Calculated properties

At the DFT (LDA) level, orthorhombic SnTi₃ (-4.5% (001) biaxial strain) shows a density of states within about 0.2 eV of the Fermi level of 0.960 states/eV per atom. According to DFT-HSE06, Ir₂MoTiY in I-4m2 has a density of states within about 0.2 eV of the Fermi level of 0.561 states/eV per atom, a shear modulus (Hill average) of 63.53 GPa, a Young's modulus (Hill average) of 170.9 GPa, an elastic constant C11 of 275.7 GPa, an elastic constant C12 of 135.4 GPa and an elastic constant C13 of 140.5 GPa.